First-principles data

Q: What does DFT (r2SCAN) give for an O atom (bonded to 3 In and 1 Zn; 3.59 Å from the defect) at interstitial H (charge -1; as a hydroxyl; nearest metals Zn at 2.5 Å, In at 2.6 Å, In at 2.6 Å, Ga at 2.7 Å and Zn at 2.9 Å) in amorphous indium gallium zinc oxide with an atomic ratio of In:Ga:Zn = 5:1:6 (remark: not checked against measurements; a learned potential made the glass; it may ionize in a larger cell; metals trap two of the electrons, and in HSE06 such forms are almost never as stable as charge +1; without the cell's charged background, about 0.2 eV higher per unit of positive charge; with the core hole its sign may differ)?
A: The initial-state O 1s binding-energy shift (relative to its element's mean in the defect-free film) is 0.30 eV and the initial-state O 1s binding-energy shift (relative to the same atom without the defect) is -0.02 eV.

Task: estimate the ωB97M-V//ωB97X-D3(BJ) result for the gas-phase dissociation Rh(OAc)2⁺ → Rh(OAc) + OAc⁺ (rearranged) (remark: not checked against measurements; a ground state's spin is unsure).
Answer: dissociation energy at 0 K 2.99 eV

Task: estimate the DFT (r2SCAN) result for an O atom (bonded to 1 In, 1 Ga and 1 Zn; 2.23 Å from the defect) at an O vacancy holding one H (charge -1; as H on metal; the missing O was bonded to 1 In, 1 Ga and 1 Zn; nearest metals Ga at 1.4 Å, In at 1.7 Å, Zn at 2.2 Å, Zn at 3.3 Å and In at 3.5 Å) in amorphous InGaZnO4 (remark: such values missed their lab check; a learned potential made the glass; metals trap two of the electrons, and in HSE06 such forms are almost never as stable as charge +1).
Answer: quadrupole coupling C_Q of ¹⁷O 5.56 MHz and field-gradient asymmetry η 0.72

Q: What does B2GP-PLYP-D3(BJ)//ωB97X-D3(BJ) give for the appearance of I⁺ from gaseous GeOI2 under electron impact (co-products: GeOI + 2 e⁻) (remark: not checked against measurements)?
A: The thermochemical threshold energy at 0 K is 12.52 eV.

Q: What does DFT (r2SCAN) give for a substitutional Pt impurity at the Zr site in m-ZrO2?
A: The distance from the Pt atom to its nearest neighbour, O (charge -2) is 1.97 Å, the displacement of the Pt atom from the lattice site (charge -2) is 0.84 Å, the distance from the Pt atom to its nearest neighbour, O (charge -4) is 1.93 Å and the displacement of the Pt atom from the lattice site (charge -4) is 1.41 Å.

Task: estimate the r²SCAN+rVV10 with HSE06 band edges result for a substitutional Na impurity at the Mo site in 2H-MoSe2 (remark: such peaks were too low in GaN).
Answer: emission peak if radiative (hole capture at charge -2) 0.89 eV

Q: What does r²SCAN + a Boltzmann size-effect model give for face-centered cubic Pb (single-crystalline, (110) top surface, I ∥ [1-10], specularity parameter p = 0 at all surfaces) (remark: the phonons aren't converged; the lattice has imaginary phonons at 295 K in one or more functionals)?
A: The thin-film resistivity at 295 K (5 nm thick) is 22.0 μΩ cm, the thin-film resistivity at 295 K (10 nm thick) is 20.0 μΩ cm and the thin-film resistivity at 295 K (20 nm thick) is 18.9 μΩ cm.

Task: estimate the transition-state theory on r²SCAN+rVV10 result for the reaction 2 SiC4H11O3* → SiC4H10O3* + C4H10 + SiH2O3* at a full inhibitor layer of butyltrihydroxysilane (bound by Si(nBu)(OH)3 → SiC4H11O3* + ½ H2; 5.4 per nm²) on clean W(110) surface (surface cell area 1.48 nm²) (remark: this method missed its lab check on layers' densities and losses; other bonds change too; the products may lie far above their lowest places).
Answer: log10 of the net rate per site in s⁻¹, ignoring competing reactions (150 °C) -12.7, log10 of the net rate per site in s⁻¹, ignoring competing reactions (250 °C) -7.6, log10 of the net rate per site in s⁻¹, ignoring competing reactions (350 °C) -4.1 and log10 of the net rate per site in s⁻¹, ignoring competing reactions (450 °C) -1.6